First-principles data

Calculations on KSn(SO4)F (P-1) with r2SCAN+rVV10 yield a peak separation of the ¹¹⁹Sn quadrupole doublet of 1.94 mm/s.

Calculations on tetragonal barium tin tetrafluoride (P4/nmm) with r2SCAN+rVV10 yield a peak separation of the ¹¹⁹Sn quadrupole doublet of 2.15 mm/s.

Calculations on cubic K₂Sn₂O₃ with r2SCAN+rVV10 yield a peak separation of the ¹¹⁹Sn quadrupole doublet of 1.82 mm/s.

With r2SCAN+rVV10, we obtain for trigonal Gd₂SnO₂Br₄ (P-3m1) a peak separation of the ¹¹⁹Sn quadrupole doublet of 0.08 mm/s.

Calculations on hexagonal EuSn₂Cl₆ (P-62m) with r2SCAN+rVV10 yield a peak separation of the ¹¹⁹Sn quadrupole doublet of 0.24 mm/s.

Calculations on monoclinic Cs₂SnH₂Cl₄ (C2/m) with r2SCAN+rVV10 yield a peak separation of the ¹¹⁹Sn quadrupole doublet of 4.34 mm/s.

With r2SCAN+rVV10, we obtain for tetragonal BaSn₂OF₄ (I4/mmm) a peak separation of the ¹¹⁹Sn quadrupole doublet of 3.13 mm/s.

With r2SCAN+rVV10, we obtain for monoclinic Cs₂SnH₂F₄ (C2/m) a peak separation of the ¹¹⁹Sn quadrupole doublet of 4.72 mm/s.

With r2SCAN+rVV10, we obtain for trigonal Gd₂SnS₂Br₄ (P-3m1) a peak separation of the ¹¹⁹Sn quadrupole doublet of 0.27 mm/s.

Calculations on monoclinic SnO(SO₄) (C2/c) with r2SCAN+rVV10 yield a peak separation of the ¹¹⁹Sn quadrupole doublet of 2.80 mm/s.

Calculations on tetragonal Sn(SO₄)Cl₂ (P4/n) with r2SCAN+rVV10 yield a peak separation of the ¹¹⁹Sn quadrupole doublet of 2.17 mm/s.